Computed values

According to PBEsol, orthorhombic CoMnB (space group #69) has a density of states within about 0.4 eV of the Fermi level of 0.931 states/eV per atom, a spin polarisation near the Fermi level of 5.34 %, a highest zone-centre vibration of the computed cell of 599.2 cm⁻¹ and a largest spin moment on one atom of 1.088 μB.

According to HSE06, orthorhombic BaMg2AuAg (space group #42) has a density of states within about 0.4 eV of the Fermi level of 0.462 states/eV per atom.

According to HSE12s, Cd3Ag (space group Cmmm) has a density of states within about 0.4 eV of the Fermi level of 0.280 states/eV per atom.

According to AM05, VPt (space group P4/mmm) has a density of states within about 0.4 eV of the Fermi level of 0.855 states/eV per atom.

According to rev-vdW-DF2, trigonal TiSb2Rh9 (space group #164) has a density of states within about 0.4 eV of the Fermi level of 0.753 states/eV per atom.

According to BEEF-vdW, tetragonal Sr3V2O6 (space group #139) has a density of states within about 0.4 eV of the Fermi level of 0.454 states/eV per atom, a spin polarisation near the Fermi level of 75.46 % and a largest spin moment on one atom of 1.567 μB.

At the HISS level, tetragonal MnCu (space group #123) shows a density of states within about 0.4 eV of the Fermi level of 0.266 states/eV per atom, a highest zone-centre vibration of the computed cell of 229.6 cm⁻¹ and a largest spin moment on one atom of 4.550 μB.

According to LDA, hexagonal CaBe3 (space group #194) has a density of states within about 0.4 eV of the Fermi level of 0.453 states/eV per atom.

According to rev-vdW-DF2, orthorhombic Ag3Y6Al2In (space group #71) has a density of states within about 0.4 eV of the Fermi level of 0.792 states/eV per atom.

At the BEEF-vdW level, tetragonal Ca6Mg2CuAg3 (space group #107) shows a density of states within about 0.4 eV of the Fermi level of 0.760 states/eV per atom and an energy of mixing from Ca3MgAg2 and Ca3MgCu2 in the P4/mmm structure of 4.293 meV/atom.

At the r²SCAN+D3(BJ)-ATM level, orthorhombic Sc5P4As (space group #71) shows a density of states within about 0.4 eV of the Fermi level of 0.115 states/eV per atom.

At the optB88-vdW level, orthorhombic MnFeCo2Ni8 (space group #42) shows a density of states within about 0.4 eV of the Fermi level of 1.280 states/eV per atom, a spin polarisation near the Fermi level of -40.73 % and a largest spin moment on one atom of 2.847 μB.

At the HSE06 level, WC-type NbN (space group P-6m2) shows a density of states within about 0.4 eV of the Fermi level of 0.053 states/eV per atom.

At the r²SCAN level, hexagonal CoCu (space group #194) shows a density of states within about 0.4 eV of the Fermi level of 0.575 states/eV per atom, a spin polarisation near the Fermi level of -49.24 % and a largest spin moment on one atom of 1.924 μB.

At the WC level, orthorhombic HfMoGe (space group #62) ((100) plane strained biaxially by +4.5%, remaining dimensions unchanged) shows a density of states within about 0.4 eV of the Fermi level of 0.539 states/eV per atom.

According to vdW-DF3-opt1, Pd6CuAu2Zn3 (space group Cmmm) has a density of states within about 0.4 eV of the Fermi level of 0.290 states/eV per atom and an energy of mixing from Pd2AuZn and Pd2CuZn in the P4/mmm structure of 14.59 meV/atom.

According to HSE06, orthorhombic HfZn2Ga (space group #22) has a density of states within about 0.4 eV of the Fermi level of 0.546 states/eV per atom and a highest zone-centre vibration of the computed cell of 190.7 cm⁻¹.

According to rev-vdW-DF2, monoclinic Cr2GaC (space group #12) has a density of states within about 0.4 eV of the Fermi level of 0.930 states/eV per atom, a spin polarisation near the Fermi level of 3.02 % and a largest spin moment on one atom of 0.767 μB.

According to PBEsol, orthorhombic LaAu2Cd2 (space group #69) has a density of states within about 0.4 eV of the Fermi level of 0.509 states/eV per atom and a highest zone-centre vibration of the computed cell of 170.4 cm⁻¹.

At the r²SCAN level, Nb6C2N (space group P312) shows a density of states within about 0.4 eV of the Fermi level of 0.375 states/eV per atom, a highest zone-centre vibration of the computed cell of 641.1 cm⁻¹ and an energy of mixing from Nb2N and Nb2C in the P-31m structure of -12.54 meV/atom.

At the PBEsol+SOC level, tetragonal SrCo2CuO4 (space group #123) shows a density of states within about 0.4 eV of the Fermi level of 0.809 states/eV per atom, a largest spin moment on one atom of 1.769 μB and a largest orbital moment on one atom, in size of 0.095 μB.

At the HSE06 level, monoclinic TaNbPt2 (space group #12) shows a density of states within about 0.4 eV of the Fermi level of 0.608 states/eV per atom, a shear modulus (Hill average) of 110.9 GPa, a Young's modulus (Hill average) of 291.3 GPa, a highest zone-centre vibration of the computed cell of 231.8 cm⁻¹, an energy of mixing from NbPt and TaPt in the Pmma structure of -7.777 meV/atom and a Poisson's ratio (Hill average) of 0.313.

At the LDA level, orthorhombic SrPd3Au2 (space group #65) (remark: doubtful: the average over energy may be far from the value at the Fermi level itself, and can even change the other way) shows a density of states within about 0.4 eV of the Fermi level of 0.627 states/eV per atom.

According to r²SCAN, monoclinic RhInO4 (space group #14) has a density of states within about 0.4 eV of the Fermi level of 0.631 states/eV per atom.

According to PBEsol, monoclinic Sr4PN3 (space group #8) has a density of states within about 0.4 eV of the Fermi level of 0.553 states/eV per atom, a shear modulus (Hill average) of 21.15 GPa, a Young's modulus (Hill average) of 52.54 GPa, a highest zone-centre vibration of the computed cell of 1520 cm⁻¹, a Poisson's ratio (Hill average) of 0.242 and a longitudinal speed of sound in a polycrystal of 4.099 km/s.

At the BEEF-vdW level, tetragonal InBi (space group #129) shows a density of states within about 0.4 eV of the Fermi level of 0.419 states/eV per atom.

At the TM level, orthorhombic HfNbSn (space group #42) shows a density of states within about 0.4 eV of the Fermi level of 0.794 states/eV per atom and an energy of mixing from Nb2Sn and Hf2Sn in the I4/mmm structure of 9.569 meV/atom.

At the LDA level, monoclinic TiTe2 (space group #8) shows a density of states within about 0.4 eV of the Fermi level of 0.793 states/eV per atom.

According to r²SCAN+SOC, orthorhombic TaNb3Au6 (space group #38) has a density of states within about 0.4 eV of the Fermi level of 0.665 states/eV per atom.

At the PBEsol level, orthorhombic W3Zn2CdGa6 (space group #69) shows a density of states within about 0.4 eV of the Fermi level of 0.183 states/eV per atom, a shear modulus (Hill average) of 93.96 GPa, a Young's modulus (Hill average) of 235.8 GPa, a Poisson's ratio (Hill average) of 0.255, a longitudinal speed of sound in a polycrystal of 5.045 km/s and a transverse speed of sound in a polycrystal of 2.894 km/s.

At the r²SCAN level, Hf4CoZn (space group P4/mmm) shows a density of states within about 0.4 eV of the Fermi level of 0.688 states/eV per atom and a highest zone-centre vibration of the computed cell of 175.6 cm⁻¹.

According to WC, orthorhombic Y2Rh2PbSi (space group #74) has a density of states within about 0.4 eV of the Fermi level of 0.732 states/eV per atom.